DFT results

[MACE-MPA-0 (machine-learned potential)] w-BN (#186), Zn incorporated on the B sublattice, 1 in 24: substitution energy = 5.26 eV
[r2SCAN] Ta3NbSi4C8 (P3m1), Sb substituting for Si (site 4 of 4), 8.33% Sb: cell parameter a = 3.225 Å, length of lattice vector c = 22.12 Å, average distance from the impurity site to the 4 nearest atoms = 2.146 Å, atomic volume change ΔΩ/Ω0 = 1.709 %
[MACE-MPA-0 (machine-learned potential)] Ge2SiN4 (Pm), O(N) center (site 1 of 8), on 1 of 16 sublattice sites: substitution energy = -2.08 eV
[PBE] Mn4Al11 (P-1), Cr substituting for Mn (site 1 of 2), 1 in 8: substitution energy = 0.52 eV
[PBEsol] W2ReS5Se, sheet: ⟨dNN⟩ = 2.403 Å, thickness excluding van der Waals radii = 3.405 Å, cell parameter a = 3.139 Å, b-axis length = 16.20 Å, average distance d_avg from W to the 6 nearest atoms = 2.411 Å
[SevenNet-l3i5 (machine-learned potential)] Re2N (P6_3/mmc), O(N) center, on 1 of 8 sublattice sites: substitution energy = -0.17 eV
[PBEsol] Si4Ge3Sn (P3m1), neutral Si vacancy (site 4 of 4), 32-atom cell, from the pure elements: energy of formation = 2.29 eV
[RPBE] In2AlP2As (P3m1), (11-20)-oriented surface, film 6.1 angstroms in thickness (remark: doubtful: it includes the strain energy of another functional's geometry): E_surf = 0.49 J/m2